DFT results

compound	space group	system	functional	remark	result
ZrTaSnSe6	#8	lattice parameters set to ZrTaSnS6 values	HSEsol	-	density of states within about 0.2 eV of the Fermi level 0.174 states/eV per atom
Zn2Cd2S2SeTe	#42	-	GAM	-	volume 27.3 Å³/atom
BaNi2Si	#59	-	DFT-PBEsol	-	volume 19.4 Å³/atom
andalusite (Al2SiO5)	-	+5.4% shear deformation between [100] and [001]	DFT-r2SCAN	doubtful: the differences between the cells may be largely numerical noise or rounding	mean electron mass 0.46 m_e
SnTiO3	#167	-	optB88-vdW	-	median energy of the optical transitions 4.427 eV
Y2AuPt3	#99	-	DFT-HSE06	-	bulk modulus 122 GPa
W4RuRhAl6	#164	-	DFT (LDA)	-	density of states within about 0.4 eV of the Fermi level 0.470 states/eV per atom
SrZn2Sb2	#164	-1.2% [1-100] uniaxial strain	DFT-r2SCAN	-	mean transverse strain 0.269 %
In3Ga2As3Sb2	#119	-	DFT-r2SCAN	-	volume 28.7 Å³/atom
Hg3SnSeTe3	#160	-	DFT-r2SCAN	-	density 8.788 g/cm³; mean distance to the nearest neighbour 2.992 Å; lattice constant a 4.303 Å; mean distance from the Hg site to its 6 nearest neighbours 3.044 Å
CeGd2In3	#123	-	DFT-HSE06	doubtful: it includes the strain energy of another functional's geometry	energy of formation -0.62 eV/atom
Hf2SnS4Se2	#156	0.5 GPa	HSE06+D3	-	mean electron mass 0.47 m_e
Ti8SiGeC4S2	#44	8 GPa	DFT-PBEsol	-	density of states within about 0.4 eV of the Fermi level 0.322 states/eV per atom
FeCoNi4	#11	-	BEEF-vdW	-	net moment 1.12 μB/atom
C28H12F4N4O2S2	#2	4 GPa	rVV10	-	theoretical smallest direct gap 0.313 eV
Mg3MoN4	Pmn21	+1.5% biaxial strain in the (010) plane, other dimensions held	BLYP	-	theoretical smallest direct gap 3.192 eV
C12H14MnN4O14	#2	0.5 GPa	r²SCAN+rVV10	-	lowest optical phonon at the zone centre (negative if imaginary) 55.72 cm⁻¹
YbPdAs	#189	-	LDA (VWN)	-	density of states within about 0.2 eV of the Fermi level 2.394 states/eV per atom
FeAlSn	I4mm	-	DFT-r2SCAN	-	density of states within about 0.2 eV of the Fermi level 0.168 states/eV per atom; mean Fermi velocity 6.657 10⁵ m/s; spin polarisation near the Fermi level 93.86 %; largest spin moment on one atom 1.396 μB
BaLuP2O8	P-3m1	-	r²SCAN+SOC	-	volume 15.6 Å³/atom
U2Ta	I4/mmm	-	DFT-r2SCAN	-	density 18.45 g/cm³; mean distance to the nearest neighbour 2.862 Å; lattice constant a 3.455 Å; lattice constant c 9.908 Å; mean distance from the Ta site to its 14 nearest neighbours 3.177 Å
CuGaSi2O6	#146	-2% biaxial strain parallel to (0001)	Hartree-Fock	-	theoretical band gap 13.00 eV
ZrSnPtS6	P3m1	-	revTPSS	doubtful: it includes the strain energy of another functional's geometry	energy of formation -0.77 eV/atom
ordered Cd0.2Zn0.8O	#139	-	SevenNet-0 (machine-learned potential)	-	energy of formation -1.23 eV/atom
W2CrMn	Fm-3m	-	DFT-PBEsol	-	volume 13.2 Å³/atom
Cu6CoNi	#187	-	DFT-r2SCAN	-	density of states within about 0.2 eV of the Fermi level 0.466 states/eV per atom; spin polarisation near the Fermi level -26.04 %; largest spin moment on one atom 1.909 μB
Nb4W2Mo3	#164	-	mBEEF	doubtful: it includes the strain energy of another functional's geometry	energy of formation -0.10 eV/atom
TiCo2PdSi5	P3m1	-	DFT-r2SCAN	-	volume 14.0 Å³/atom
Ni2PtCu4Al3	#156	8 GPa	DFT-PBEsol	-	volume 13.0 Å³/atom
Ba2Mg4Ni2ZnCd	#99	lattice parameters set to Ba2Mg4Au2ZnCd values	r²SCAN+rVV10	doubtful	density of states within about 0.4 eV of the Fermi level 0.672 states/eV per atom
Cr2OSBr2	Pmmn	at 0.5 GPa	r²SCAN+rVV10	-	lattice constant a 3.373 Å; lattice constant b 4.441 Å; lattice constant c 15.89 Å; density 4.351 g/cm³; mean distance to the nearest neighbour 2.279 Å; shortest distance from Cr to its first shell of neighbours 2.094 Å
ScSi	#62	-	LDA (VWN)	-	density of states within about 0.2 eV of the Fermi level 0.521 states/eV per atom